DFT results

1. a-InGaZnO4 (cooling rate 270 K/ps), O atom (bonded to 1 In, 1 Ga and 2 Zn at 1.85 to 2.45 Å), quenched sample no. 3, free of defects: r²SCAN (remark: such values missed their lab check; a learned potential made the glass) NQCC C_Q for ¹⁷O 2.47 MHz, quadrupole asymmetry parameter η 0.41